Computed values

crystal & system & functional & remark & result \\
\hline
Pb-substituted 4H-SiC (P63mc, dopant concentration 7.6×10²⁰ cm⁻³, 1.56% of Si positions) & neutral dopants periodically arranged on hexagonal sites (4 C neighbors, symmetry 3m), undoped lattice constants from r2SCAN, SOC omitted & HSE06 on r2SCAN geometries & not checked against measurements; another form is close in energy, and other methods may prefer it & dopant scattering potential for electrons (rms matrix element times cell volume, between states 1.18 Å⁻¹ apart and 0.00 eV from the band edge) 18 eV Å³ \\
GaSb (F-43m) with 6.25% of the Ga atoms replaced by Sn (1.1×10²¹ cm⁻³) & neutral dopants in a periodic supercell, lattice constants fixed at the undoped r2SCAN+rVV10 values, without SOC & HSE06 on r2SCAN geometries & not checked against measurements & dopant scattering potential for electrons (rms matrix element times cell volume, between states 1.03 Å⁻¹ apart and 0.17 eV from the band edge) 57 eV Å³ \\